{"formula": "As2Ga5InN4", "sg": "Cm", "case": "+1.5% strain applied along the [010] axis", "xc": "DFT (PBEsol)", "maximum first-shell Ga–neighbour separation r_max [Å]": 2.088, "mean ε_trans [%]": -0.397}
{"formula": "SSeZn2", "sg": "P3m1", "case": "under biaxial strain of -1% in the (0001) plane", "xc": "PW91", "directionally averaged hole effective mass (harmonic mean) [m_0]": 0.347}